## clean (110) facet of W, (cyclopentadienyl)tris(dimethylamido)hafnium adsorbed on a full inhibitor layer of hexanethiol (bound by HexSH → C6H13S* + ½ H2; 6.1 per nm²), 10 Pa gas pressure, 1.48 nm² cell
transition-state theory on r2SCAN+rVV10 results
remark: not checked against measurements; with estimated vibrations
log10 of the equilibrium fractional coverage by the intact molecule, ignoring reactions (250 °C): -10.5

## a-SiO2 slab with 4.1 surface OH per nm², reaction O-[C3H9Si]* + Mo(MeCp)(CO)2(NO) → O-Mo(CO)2(NO)* + [C3H9Si]MeCp (Mo(MeCp)(CO)2(NO) = dicarbonyl(methylcyclopentadienyl)(nitrosyl)molybdenum) at a full inhibitor layer of (dimethylamino)trimethylsilane (bound by SiMe3(NMe2) + H* → SiC3H9* + C2H7N; 2.8 per nm²), 10 Pa gas pressure, 1.45 nm² cell
transition-state theory on rev-vdW-DF2//r2SCAN+rVV10 results
remark: not checked against measurements; from a constrained structure, not a true saddle; one patch of a glass that a learned potential made; the slab has a lower form; with estimated vibrations
log10 of the rate constant of the reaction from the adsorbed state in s⁻¹ (250 °C): -27.7

## ZnO(0001) (wurtzite, hydroxylated, bridging OH 5.6/nm²), HfCl4 adsorbed on a full inhibitor layer of butanethiol (bound by BuSH + OH* → C4H9S* + H2O; 5.5 per nm²), 10 Pa gas pressure, 1.44 nm² cell
transition-state theory on optB88-vdW//r2SCAN+rVV10 results
remark: not checked against measurements; the polar slab has an unscreened field; with estimated vibrations
log10 of the equilibrium fractional coverage by the intact molecule, ignoring reactions (250 °C): -9.1

## clean (110) facet of Ta, Mo(CO)6 adsorbed, 1.23 nm² supercell
optB88-vdW//r2SCAN+rVV10 results
remark: not checked against measurements; a bond of the adsorbed molecule is much longer than in the gas
molecular adsorption energy (negative if bound): -7.08 eV

## clean (110) facet of Mo, reaction [C8H18O3P]* + Mo(CO)6 → [C8H18O3P]Mo(CO)5* + CO at a full inhibitor layer of octylphosphonic acid (bound by OctPO3H2 → PC8H18O3* + ½ H2; 5.9 per nm²), less one molecule per cell,, 10 Pa gas pressure, 1.54 nm² cell
transition-state theory on optB88-vdW//r2SCAN+rVV10 results
remark: not checked against measurements; from a constrained structure, not a true saddle; the reference layer relaxed to a lower form; with estimated vibrations
log10 of the rate constant of the reaction from the adsorbed state in s⁻¹ (250 °C): -48.7

## bare TiN(100) surface, reaction Mo(CO)6 → Mo(CO)5* + CO* at a full inhibitor layer of acetic acid (bound by AcOH → C2H3O2* + ½ H2; 5.6 per nm²), 10 Pa gas pressure, 1.78 nm² cell
transition-state theory on rev-vdW-DF2//r2SCAN+rVV10 results
remark: not checked against measurements; with estimated vibrations
log10 of the rate constant of the reaction from the adsorbed state in s⁻¹ (250 °C): -5.0

## amorphous Si2N2O with 1.7 NH2, 3.4 OH and 3.4 NH per nm², reaction O-H* + Hf(MeCp)2Me(OMe) → O-Hf(MeCp)2(OMe)* + CH4 (Hf(MeCp)2Me(OMe) = methoxo(methyl)bis(methylcyclopentadienyl)hafnium), 1.18 nm² cell
rev-vdW-DF2//r2SCAN+rVV10 results
remark: not checked against measurements; its edge-sharing tetrahedra may be unusually reactive; one patch of a glass that a learned potential made; the slab has a lower form
reaction energy (from the separated reactants to the adsorbed products): -2.26 eV
reaction energy (from the separated reactants to the separated products): -2.08 eV
reaction energy (from the separated reactants to the separated products, with the surface annealed): -2.29 eV
desorption energy of the gaseous product: 0.18 eV

## amorphous MoO3 with 4.1 OH per nm² (a model of molybdenum's native oxide), reaction C4H12NSi* + H2O → C4H13NOSi + H* at a full inhibitor layer of bis(dimethylamino)dimethylsilane (bound by SiMe2(NMe2)2 + H* → SiC4H12N* + C2H7N; 2.0 per nm²), 1.46 nm² cell, gas at 10 Pa
transition-state theory on r2SCAN+rVV10 results
remark: this method missed its lab check on layers' densities and losses; from a constrained structure, not a true saddle; one patch of a glass that a learned potential made; with estimated vibrations
log10 of the net rate per site in s⁻¹, ignoring competing reactions (150 °C): -3.2
log10 of the net rate per site in s⁻¹, ignoring competing reactions (250 °C): -1.3
log10 of the net rate per site in s⁻¹, ignoring competing reactions (350 °C): 0.0
log10 of the net rate per site in s⁻¹, ignoring competing reactions (450 °C): 0.9

## a-HfO2 slab with 6.7 surface OH per nm², trimethylindium adsorbed on a full inhibitor layer of aniline (bound by aniline + OH* → C6H6N* + H2O; 4.2 per nm²), less one molecule per cell,, 10 Pa gas pressure, 1.19 nm² cell
transition-state theory on HSE06-D3(BJ)//r2SCAN+rVV10 results
remark: not checked against measurements; one patch of a glass that a learned potential made; with estimated vibrations
log10 of the equilibrium fractional coverage by the intact molecule, ignoring reactions (250 °C): -5.1

## Si(110), with one H on each top Si atom, GeCl4 adsorbed, 1.25 nm² cell
HSE06-D3(BJ)//r2SCAN+rVV10 results
remark: not checked against measurements
molecular adsorption energy (negative if bound): -0.43 eV

## clean (0001) facet of Ru, reaction [C2H3O2]* + Ru(acac)2(CO)2 → [C2H3O2]Ru(acac)2(CO)* + CO (Ru(acac)2(CO)2 = bis(acetylacetonato)dicarbonylruthenium) at a full inhibitor layer of acetic acid (bound by AcOH → C2H3O2* + ½ H2; 7.6 per nm²), 10 Pa gas pressure, 1.57 nm² cell
transition-state theory on optB88-vdW//r2SCAN+rVV10 results
remark: not checked against measurements; with estimated vibrations
Arrhenius activation energy of desorption of the gaseous product (250 °C): 0.43 eV
log10 of the rate constant of desorption of the gaseous product in s⁻¹ (250 °C): 11.3

## amorphous Si3N4 with 4.3 NH2 and 4.3 NH per 100 Å² of surface, reaction N-H* + Al(iBu)3 → N-Al(iBu)2* + isobutane (Al(iBu)3 = triisobutylaluminium), 2.33 nm² supercell
r2SCAN+rVV10 results
remark: not checked against measurements; its edge-sharing tetrahedra may be unusually reactive; one patch of a glass that a learned potential made; the slab has a lower form
reaction energy (from the separated reactants to the adsorbed products): -2.90 eV
reaction energy (from the separated reactants to the separated products): -2.49 eV
reaction energy (from the separated reactants to the separated products, with the surface annealed): -2.60 eV
desorption energy of the gaseous product: 0.41 eV

## a-Al2O3 slab with 7.2 surface OH per nm², reaction SiCl4 → SiCl3* + Cl* (with one of the surface's OH pulled off it and onto the Si in the product's settled form, so that the unit has no bond to the surface), 1.11 nm² supercell
HSE06-D3(BJ)//r2SCAN+rVV10 results
remark: not checked against measurements; a product has no bond to the surface, and might desorb; one patch of a glass that a learned potential made; other bonds change too; the slab has a lower form
reaction energy (from the separated reactants to the adsorbed products, with the surface annealed): -1.36 eV

## bare Cu(111), reaction C6H5S* + H2 → PhSH + H* at a full inhibitor layer of benzenethiol (bound by PhSH → C6H5S* + ½ H2; 5.4 per nm²), 1.48 nm² cell
RPBE//r2SCAN+rVV10 results
remark: r2SCAN+rVV10 missed its lab check on layers' densities and losses
reaction energy (from the separated reactants to the adsorbed products): 0.01 eV
reaction energy (from the separated reactants to the separated products): -1.55 eV
reaction energy (from the separated reactants to the separated products, with the surface annealed): -2.39 eV
desorption energy of the gaseous product: -1.56 eV

## native oxide of Co metal (wurtzite CoO(0001) model, 5.7 bridging OH groups per nm²), reaction Mo(PhEt)2 → Mo(PhEt)* + PhEt (Mo(PhEt)2 = bis(ethylbenzene)molybdenum), 1.40 nm² supercell
HSE06-D3(BJ)//r2SCAN+rVV10 results
remark: not checked against measurements
reaction energy (from the separated reactants to the adsorbed products): -0.62 eV
reaction energy (from the separated reactants to the separated products): 0.22 eV
desorption energy of the gaseous product: 0.84 eV

## Ge(100)-(2×1) with H-Ge-Ge-H surface dimers (one H per dimer atom), reaction Ge-H* + MoCl5 → Ge-Cl* + MoHCl4, 1.28 nm² supercell
optB88-vdW//r2SCAN+rVV10 results
remark: r2SCAN+rVV10 missed its lab check on barriers; a lower path may exist
transition-state energy (relative to the separated reactants): -0.41 eV